orthorhombic PdTl2ClBr3 [Amm2] / rev-vdW-DF2 / average volume per atom 33.5 A^3/atom